Cd3MgS2Te2 in No. 160 was studied in PET-OMAD-S (machine-learned potential), where its lowest optical phonon at the zone centre (negative if imaginary) equals 24.54 cm⁻¹.
Within SevenNet-0 (machine-learned potential), NbTaN2 in No. 187 is found to have a lowest optical phonon at the zone centre (negative if imaginary) of 131.7 cm⁻¹.
Ga2In3P3As2 in No. 44 was studied in DFT (PBE), where its lowest optical phonon at the zone centre (negative if imaginary) equals 42.64 cm⁻¹.
Within PET-MAD-S 1.6 (machine-learned potential), InScN2 in No. 12 is found to have a lowest optical phonon at the zone centre (negative if imaginary) of 130.7 cm⁻¹.
Within Stillinger-Weber (force field), ZnHgSe2 in No. 186 is found to have a lowest optical phonon at the zone centre (negative if imaginary) of 31.10 cm⁻¹.
Cd2AsCl in R3m was studied in DFT (PBEsol), where its lowest optical phonon at the zone centre (negative if imaginary) equals 28.60 cm⁻¹.
Within PET-OMAD-S (machine-learned potential), Pb3SSeTe in No. 156 is found to have a lowest optical phonon at the zone centre (negative if imaginary) of 40.57 cm⁻¹.
SnSiC2 in No. 156 was studied in DFT (PBE), where its lowest optical phonon at the zone centre (negative if imaginary) equals 83.18 cm⁻¹ and its mean electronic relative permittivity equals 8.408.
Within Stillinger-Weber (force field), Cd2HgS2Te in P3m1 is found to have a lowest optical phonon at the zone centre (negative if imaginary) of 47.77 cm⁻¹.
Within DFT (PBEsol), Na3K2Cl5 in No. 139 is found to have a lowest optical phonon at the zone centre (negative if imaginary) of 41.36 cm⁻¹, a mean electronic relative permittivity of 2.482, a long-wavelength refractive index (mean over directions) of 1.575 and a birefringence (extraordinary less ordinary index) of -0.007.
Sn4TiS10 in No. 12 was studied in PET-MAD-S 1.6+D3(BJ) (machine-learned potential), where its lowest optical phonon at the zone centre (negative if imaginary) equals -26.83 cm⁻¹.
Within DFT (PBEsol), CdHg4Te5 in R3m is found to have a lowest optical phonon at the zone centre (negative if imaginary) of 16.70 cm⁻¹.
Al2Ru3Nb in No. 164 was studied in DFT (PBE), where its lowest optical phonon at the zone centre (negative if imaginary) equals 164.2 cm⁻¹.
Within DFT (PBE), AuCuSn2 in P-6m2 is found to have a lowest optical phonon at the zone centre (negative if imaginary) of 45.01 cm⁻¹.
ScInO3 in R3c was studied in DFT (PBEsol), where its lowest optical phonon at the zone centre (negative if imaginary) equals 141.7 cm⁻¹ and its mean electronic relative permittivity equals 4.788.
Within PET-OMAD-S (machine-learned potential), Sn2GeSi in No. 160 is found to have a lowest optical phonon at the zone centre (negative if imaginary) of 40.55 cm⁻¹.
MoSeTe in No. 186 was studied in PET-OMAD-S+D3(BJ) (machine-learned potential), where its lowest optical phonon at the zone centre (negative if imaginary) equals 38.15 cm⁻¹.
WHfO4 in No. 65 was studied in PET-OMAD-S (machine-learned potential), where its lowest optical phonon at the zone centre (negative if imaginary) equals -43.13 cm⁻¹.
Within DFT (PBEsol), BiSn3Ni3 in No. 8 is found to have a lowest optical phonon at the zone centre (negative if imaginary) of 84.60 cm⁻¹.
Within DFT (PBEsol), In2PSb in No. 160 is found to have a lowest optical phonon at the zone centre (negative if imaginary) of 39.75 cm⁻¹.
Within PET-MAD-S 1.6 (machine-learned potential), Ta5VC6 in C2/m is found to have a lowest optical phonon at the zone centre (negative if imaginary) of 38.17 cm⁻¹.
Within SevenNet-l3i5 (machine-learned potential), CoReP in No. 62 is found to have a lowest optical phonon at the zone centre (negative if imaginary) of 67.94 cm⁻¹.
SnZrSe4 in No. 10 was studied in DFT-LDA, where its lowest optical phonon at the zone centre (negative if imaginary) equals 42.64 cm⁻¹.
Pb3S2Se in P-3m1 was studied in DFT (PBE), where its lowest optical phonon at the zone centre (negative if imaginary) equals 28.76 cm⁻¹.
BiSnSbTe4 in No. 160 was studied in DFT-LDA, where its lowest optical phonon at the zone centre (negative if imaginary) equals 35.87 cm⁻¹.
Within DFT (PBEsol), HfTiN in Cmmm is found to have a lowest optical phonon at the zone centre (negative if imaginary) of 59.72 cm⁻¹.
Within PET-OMAD-S (machine-learned potential), Al2CuRu in No. 123 is found to have a lowest optical phonon at the zone centre (negative if imaginary) of 148.2 cm⁻¹.
CoNiGeSi in P21 was studied in PET-OMat-S (machine-learned potential), where its lowest optical phonon at the zone centre (negative if imaginary) equals 128.1 cm⁻¹.
Ni2Pd3PtSi3 in No. 38 was studied in PET-OMat-S (machine-learned potential), where its lowest optical phonon at the zone centre (negative if imaginary) equals 87.03 cm⁻¹.
Within DFT (PBE), Si3GeSn2 in No. 156 is found to have a lowest optical phonon at the zone centre (negative if imaginary) of 50.59 cm⁻¹.
Within SevenNet-l3i5+D3(BJ) (machine-learned potential), BiSb3Se4Te2 in Pm is found to have a lowest optical phonon at the zone centre (negative if imaginary) of 36.82 cm⁻¹.
SnPb4Se5 in No. 139 was studied in MACE-MPA-0 (machine-learned potential), where its lowest optical phonon at the zone centre (negative if imaginary) equals -55.53 cm⁻¹.